bare W(110), reaction Mo(PhEt)2 → C16H19Mo* + H* (by C-H scission; Mo(PhEt)2 = bis(ethylbenzene)molybdenum) at a full inhibitor layer of trimethoxy(propyl)silane (bound by Si(nPr)(OMe)3 → SiC5H13O2* + CH2O* + ½ H2; 2.0 per nm²), less one molecule per cell,, 1.48 nm² cell by optB88-vdW//r²SCAN+rVV10 (remark: not checked against measurements; from a constrained structure, not a true saddle; the reference layer relaxed to a lower form) → ETS relative to the separated reactants -1.06 eV, activation energy Ea referenced to the adsorbed state 0.02 eV, ΔETS, inhibited minus uninhibited surface, each at its best site 1.83 eV
TiSi2O6 glass, reaction Ti-O + H2O → Ti-OH + H-O of one molecule with one Ti-O bond, one scissile bond of 1.75 Å selected for a low-lying transition state, with 4 O around the target Ti and 2 Ti around the leaving O, whose other bond is at 99° to it by PBE0-D3(BJ) on r²SCAN+rVV10 geometries (remark: barely checked against measurements; a learned potential made the glass; other bonds change too; probably about 0.2 eV too low, to judge by coupled cluster on molecules; the search is unsure in glasses with a metal; the attacked bond doesn't fully break; counted from a lower form of the glass) → barrier height ΔE‡ relative to the infinitely separated molecule and glass -0.20 eV
AlN(0001), with NH2 on three in four of the top Al atoms and NH3 on the rest, reaction Ru(cymene)(chd) → Ru(cymene)* + chd (Ru(cymene)(chd) = (1,3-cyclohexadiene)(p-cymene)ruthenium), 1.00 nm² cell by r²SCAN+rVV10 (remark: this method missed its lab check on barriers; a lower path may exist; from a constrained structure, not a true saddle; the polar slab has an unscreened field) → ETS relative to the separated reactants 2.11 eV
bare Cu(111), reaction Ru(EtCp)2 → C14H17Ru* + H* (by C-H scission; Ru(EtCp)2 = bis(ethylcyclopentadienyl)ruthenium) at a full inhibitor layer of butanethiol (bound by BuSH → C4H9S* + ½ H2; 6.1 per nm²), less one molecule per cell,, 1.48 nm² cell by rev-vdW-DF2//r²SCAN+rVV10 (remark: not checked against measurements; an unconfirmed saddle) → ETS relative to the separated reactants 1.96 eV, activation energy Ea referenced to the adsorbed state 2.64 eV, ΔETS, inhibited minus uninhibited surface, each at its best site 1.62 eV
Mo (110), bare, reaction [C4H9O3P]H* + MoO2Cl2 → [C4H9O3P]MoOCl2(OH)* at a full inhibitor layer of butylphosphonic acid (bound by BuPO3H2 → PC4H10O3* + ½ H2; 5.9 per nm²), 1.54 nm² periodic slab model by r²SCAN+rVV10 (remark: not checked against measurements; a higher saddle may lie on the way) → ETS relative to the separated reactants 1.85 eV
(-111) facet of monoclinic HfO2 bearing 2.3 terminal and 2.3 bridging hydroxyl (OH) groups per square nanometer, reaction aniline → NHPh* + H* (by N-H scission), 1.31 nm² periodic slab model by optB88-vdW//r²SCAN+rVV10 (remark: r2SCAN+rVV10 missed its lab check on barriers; the reference surface relaxed to a lower form; the surface rearranged as it relaxed) → ETS relative to the separated reactants -0.71 eV
amorphous SiOCN with 11 at.% H (Si40O40N18C10H14 model), reaction Si-O + H2O → Si-OH + H-O of one molecule with one Si-O bond, attack on Si bonded to 3 O and 1 N, cleaving one typical 1.62 Å bond to O that bridges 2 Si at 120° by PBE0-D3(BJ) on r²SCAN+rVV10 geometries (remark: barely checked against measurements; the glass is a bond-switching model; probably about 0.2 eV too low, to judge by coupled cluster on molecules; the attacked bond doesn't fully break) → barrier height ΔE‡ relative to the infinitely separated molecule and glass 1.68 eV, barrier height from the molecule's lowest-energy configuration adjacent to the bond 2.27 eV
amorphous SiO2 with 4.1 OH per nm², reaction [CHO2]* + MoO2Cl2 → Cl* + [CHO2]MoO2Cl at a full inhibitor layer of HCOOH (bound by HCOOH + OH* → CHO2* + H2O; 4.1 per nm²), less one molecule per cell,, 1.45 nm² cell by r²SCAN+rVV10 (remark: not checked against measurements; one patch of a glass that a learned potential made; the slab has a lower form) → ETS relative to the separated reactants 0.59 eV, activation energy Ea referenced to the adsorbed state 1.63 eV, adsorbed-product state energy with respect to the isolated reactants -0.23 eV, overall energy change of reaction from isolated reactants to isolated products 0.40 eV
amorphous Al2O3 with 7.2×10¹⁴ OH/cm², reaction [C5H7O2]* + Ru(EtCp)2 → EtCp* + [C5H7O2]Ru(EtCp)* (Ru(EtCp)2 = bis(ethylcyclopentadienyl)ruthenium) at a full inhibitor layer of acetylacetone (enol) (bound by Hacac + OH* → C5H7O2* + H2O; 3.6 per nm²), less one molecule per cell,, 1.11 nm² periodic slab model by HSE06-D3(BJ)//r²SCAN+rVV10 (remark: not checked against measurements; from a constrained structure, not a true saddle; one patch of a glass that a learned potential made; the slab has a lower form) → ETS relative to the separated reactants 5.71 eV, activation energy Ea referenced to the adsorbed state 6.48 eV
Ru (0001), bare, reaction Hf(NEtMe)4 → Hf(NEtMe)3* + NEtMe* (Hf(NEtMe)4 = tetrakis(ethylmethylamido)hafnium) at a full inhibitor layer of bis(dimethylamino)dimethylsilane (bound by SiMe2(NMe2)2 → SiC6H17N2* + ½ H2; 1.9 per nm²), less one molecule per cell,, 1.57 nm² periodic slab model by r²SCAN+rVV10 (remark: not checked against measurements; an unconfirmed saddle) → ETS relative to the separated reactants -0.18 eV, activation energy Ea referenced to the adsorbed state 1.25 eV, ΔETS, inhibited minus uninhibited surface, each at its best site 2.91 eV
clean C54-TiSi2(001), reaction MoOF4 → MoF4* + O* (with further changes of bonds), 1.57 nm² periodic slab model by r²SCAN+rVV10 (remark: this method missed its lab check on barriers; a higher saddle may lie on the way; a lower path may exist; other bonds change too; the slab has a lower form) → ETS relative to the separated reactants -4.46 eV, largest step barrier relative to a minimum on the path 0.11 eV
amorphous Si3N4 with 4.3 NH2 and 4.3 NH per nm², reaction [CHO2]* + MoO2Cl2 → Cl* + [CHO2]MoO2Cl at a full inhibitor layer of HCOOH (bound by HCOOH + NH2* → CHO2* + NH3; 4.3 per nm²), less one molecule per cell,, 1.16 nm² cell by HSE06-D3(BJ)//r²SCAN+rVV10 (remark: not checked against measurements; an unconfirmed saddle; its edge-sharing tetrahedra may be unusually reactive; one patch of a glass that a learned potential made; the slab has a lower form) → ETS relative to the separated reactants 0.50 eV, activation energy Ea referenced to the adsorbed state 1.75 eV
Si36N22C28H54 model of a-SiCN:H at 39 at% H, reaction Si-H + H2O → Si-OH + H2 of one molecule with one Si-H bond, scissile bond 1.49 Å, one site picked for a low-lying TS, Si reaction center bound to 1 H, 2 N and 1 C, departing H bound to 1 Si by rev-vdW-DF2 on r²SCAN+rVV10 geometries (remark: barely checked against measurements; the glass is a bond-switching model; other bonds change too; probably about 0.2 eV too low, to judge by coupled cluster on molecules) → barrier height ΔE‡ relative to the infinitely separated molecule and glass 1.08 eV, barrier height from the molecule's lowest-energy configuration adjacent to the bond 1.48 eV
Ru(0001) surface covered by disordered RuO2 with 3.8 OH/nm² (Ru native-oxide model), reaction O-H* + HfCl4 → O-HfCl3* + HCl at a full inhibitor layer of (dimethylamino)trimethylsilane (bound by SiMe3(NMe2) + H* → SiC3H9* + C2H7N; 2.5 per nm²), 1.57 nm² periodic slab model by r²SCAN+rVV10 (remark: not checked against measurements; one patch of a glass that a learned potential made; other bonds change too; the inhibitors move aside, over an unknown barrier; the top may be a constrained point on the way into the layer) → ETS relative to the separated reactants 0.17 eV, ΔETS, inhibited minus uninhibited surface, each at its best site 1.52 eV
fluorinated rutile SnO2 (110) facet with 9.3 × 10¹⁴ F atoms/cm², ligand transfer F* + AlCl(CH3)2 → CH3* + AlFCl(CH3), which hands CH3 to a top Sn atom (originally bonded to 5 O and 1 F), in-plane supercell area: 1.29 nm2 by rev-vdW-DF2//r²SCAN+rVV10 (remark: r2SCAN+rVV10 missed its lab check on barriers; a barrierless path may exist; a higher saddle may lie on the way; a lower path may exist; much of the barrier may be the way back from a partly reacted state; other bonds change too; sensitive to the slab's thickness; the path was followed in a higher electronic state) → transition state energy with respect to the separated reactants -0.38 eV, reverse activation barrier relative to the adsorbed products 1.44 eV
a-SiOC (9 at.% C, H-free, Si42C10O64 supercell), reaction Si-C + H2O → Si-OH + H-C of one molecule with one Si-C bond, at one 1.98 Å bond picked for a low product, with the attacked Si bonded to 3 O and 1 C, and the leaving C to 4 Si at angles of 108°, 108° and 120° to the bond by rev-vdW-DF2 on r²SCAN+rVV10 geometries (remark: barely checked against measurements; the glass is a bond-switching model; probably about 0.2 eV too low, to judge by coupled cluster on molecules; the highest of 3 saddles; a higher saddle may lie on the way) → barrier height ΔE‡ relative to the infinitely separated molecule and glass 0.80 eV
amorphous Ta2O5 with 4.7×10¹⁴ OH/cm², reaction O-H* + Ru(tmm)(CO)3 → O-Ru(CO)3(tmm·H)* (Ru(tmm)(CO)3 = tricarbonyl(trimethylenemethane)ruthenium) at a full inhibitor layer of butanethiol (bound by BuSH + OH* → C4H9S* + H2O; 3.1 per nm²), 1.27 nm² periodic slab model by rev-vdW-DF2//r²SCAN+rVV10 (remark: not checked against measurements; one patch of a glass that a learned potential made; the slab has a lower form) → ETS relative to the separated reactants 1.08 eV, activation energy Ea referenced to the adsorbed state 1.63 eV, ΔETS, inhibited minus uninhibited surface, each at its best site 0.74 eV, adsorbed-product state energy with respect to the isolated reactants -0.33 eV
HfSiO4 glass, reaction Hf-O + NH3 → Hf-NH2 + H-O of one molecule with one Hf-O bond, one site selected for a low-lying transition state and product, d(Hf–O) = 1.97 Å, ∠Hf–O–Hf = 107°, attacked Hf with 6 O neighbors, leaving O with 2 Hf by PBE0-D3(BJ) on r²SCAN+rVV10 geometries (remark: barely checked against measurements; a learned potential made the glass; other bonds change too; probably about 0.2 eV too low, to judge by coupled cluster on molecules; the search is unsure in glasses with a metal; the attacked bond doesn't fully break) → barrier height ΔE‡ relative to the infinitely separated molecule and glass 0.02 eV
amorphous InGaZnO4 with 6.9 OH per nm², reaction O-H* + Ru(tmm)(CO)3 → O-Ru(CO)3(tmm·H)* (Ru(tmm)(CO)3 = tricarbonyl(trimethylenemethane)ruthenium) at a full inhibitor layer of butanethiol (bound by BuSH + OH* → C4H9S* + H2O; 5.2 per nm²), less one molecule per cell,, 1.16 nm² cell by HSE06-D3(BJ)//r²SCAN+rVV10 (remark: not checked against measurements; a higher saddle may lie on the way; from a constrained structure, not a true saddle; one patch of a glass that a learned potential made; the slab has a lower form) → ETS relative to the separated reactants 2.77 eV, activation energy Ea referenced to the adsorbed state 3.26 eV, ΔETS, inhibited minus uninhibited surface, each at its best site 2.43 eV
SiN:H (amorphous, H content 20 at.%, model Si44N62H26), reaction Si-H + HBr → Si-Br + H2 of one molecule with one Si-H bond, one representative bond, length 1.47 Å, reacting Si center with 1 H and 3 N neighbors, departing H with 1 Si by rev-vdW-DF2 on r²SCAN+rVV10 geometries (remark: barely checked against measurements; the glass is a bond-switching model; probably about 0.2 eV too low, to judge by coupled cluster on molecules; the highest of 2 saddles) → barrier height ΔE‡ relative to the infinitely separated molecule and glass 1.30 eV, barrier height from the molecule's lowest-energy configuration adjacent to the bond 0.73 eV
amorphous Si40C44H60 (SiC:H, [H] = 42 at.%), reaction Si-H + H2O → Si-OH + H2 of one molecule with one Si-H bond, cleavage of one 1.49 Å bond chosen for a low-lying product, between an attacked Si bonded to 1 H and 3 C and a leaving H bonded to 1 Si by PBE0-D3(BJ) on r²SCAN+rVV10 geometries (remark: barely checked against measurements; the glass is a bond-switching model; probably about 0.2 eV too low, to judge by coupled cluster on molecules) → barrier height ΔE‡ relative to the infinitely separated molecule and glass 1.58 eV, barrier height from the molecule's lowest-energy configuration adjacent to the bond 1.94 eV
TiO2 glass, reaction Ti-O + NH3 → Ti-NH2 + H-O of one molecule with one Ti-O bond, local geometry of one bond selected for a low transition state: length 1.92 Å, Ti–O–Ti angles involving it 105° and 114°, 5 O nearest neighbours at the attacked Ti, 3 Ti at the leaving O by PBE0-D3(BJ) on r²SCAN+rVV10 geometries (remark: barely checked against measurements; a learned potential made the glass; other bonds change too; probably about 0.2 eV too low, to judge by coupled cluster on molecules; the search is unsure in glasses with a metal; the attacked bond doesn't fully break) → barrier height ΔE‡ relative to the infinitely separated molecule and glass 0.54 eV
Cu2O(100) with 5.6 bridging OH/nm² (model of native copper oxide), reaction HfCl4 → HfCl3* + Cl* at a full inhibitor layer of (dimethylamino)trimethylsilane (bound by SiMe3(NMe2) + H* → SiC3H9* + C2H7N; 2.8 per nm²), 1.43 nm² periodic slab model by rev-vdW-DF2//r²SCAN+rVV10 (remark: not checked against measurements) → ETS relative to the separated reactants 1.00 eV, activation energy Ea referenced to the adsorbed state 1.33 eV, ΔETS, inhibited minus uninhibited surface, each at its best site 1.81 eV